Simulation summary

Crystal  Space group  Functional  Density of states within about 0.2 eV of the Fermi level [states/eV per atom]
TaMoNbWN4  Pmm2  DFT (PBE)  0.404